First-principles data

The (100) surface of Cd3Hg2S4Se [I-4m2] (8.3 Å film) was studied in PBEsol, where its specific surface energy equals 0.32 J/m^2.

Mn replacing Hf (Mn_Hf) in tetragonal HfCu2 [#139] (1 out of 9) was studied in AM05, where its near-Fermi-level density of states (DOS, window half-width ≈ 0.4 eV) equals 0.438 states/eV per atom, its DOS spin polarization near EF equals 0.27 %, its M_tot per cell equals 4.429 μB and its max. atomic spin moment ms equals 3.802 μB.

Within r2SCAN, Ba2CdP2 [Cmc21] is found to have an E_f of -1.07 eV/atom.

Within r2SCAN+D3(BJ)-ATM, Cd substituting for Ga (next to 1 Au and 4 Te) in AuGaTe2 [P1] (1 in 8) is found to have a substitution energy E_sub of 0.13 eV.

Within HSE12, the (010) surface of La3Ni4Si2 [C2/m] (6.0 Å film) (remark: doubtful: it includes the strain energy of another functional's geometry) is found to have a specific surface energy of 1.39 J/m^2.

FeCo2Ga [Fm-3m] was studied in r2SCAN+rVV10, where its near-Fermi-level density of states (DOS, window half-width ≈ 0.4 eV) equals 0.465 states/eV per atom, its DOS spin polarization near EF equals -14.36 % and its max. atomic spin moment ms equals 2.913 μB.

Within PBEsol, Si replacing P (Si_P) (next to 4 In) in monoclinic In2AlN2P [#6] (1 out of 4) is found to have a near-Fermi-level density of states (DOS, window half-width ≈ 0.4 eV) of 0.090 states/eV per atom.

The (110) surface of ZrPd2In [Fm-3m] (6.9 Å film) was studied in PET-OMAD-S (machine-learned potential), where its specific surface energy equals 1.40 J/m^2.